First-principles data

According to DFT (r2SCAN), a Pd-for-Al substitution (Pd(Al)) in Al7GaN8 (space group Cm) (chemically ordered alloy, 2a site, 4 N neighbors, mean bond length 1.90 Å) has a distance from the Pd atom to its nearest neighbour, N (charge +2) of 2.00 Å, a displacement of the Pd atom from the lattice site (charge +2) of 0.07 Å, a distance from the Pd atom to its nearest neighbour, N (charge +1) of 2.02 Å, a displacement of the Pd atom from the lattice site (charge +1) of 0.05 Å, a distance from the Pd atom to its nearest neighbour, N (charge 0) of 2.10 Å and a displacement of the Pd atom from the lattice site (charge 0) of 0.02 Å.